Simulation summary

compound  symmetry  theory  magnetic moment [Bohr magnetons per atom]
Li<sub>3</sub>CuMg<sub>8</sub>In<sub>4</sub>S<sub>16</sub>  Cm, monoclinic  r2SCAN meta-GGA  0.00